Simulation summary

[LDA on r²SCAN+rVV10 geometries] vacuum-separated ZrO2 (100) slab containing 6 cation planes and constructed from the nonpolar orthorhombic structure (space group Pbcn), hkl in the 5.0 × 5.6 × 5.2 Å cell setting, 1 HF/29 Å² adsorbed on each face (remark: not checked against measurements; the Pbcn crystal isn't quite a minimum; the bare film is only metastable): ΔE_ads per HF vs. the bare slab (exothermic if negative) = -2.974 eV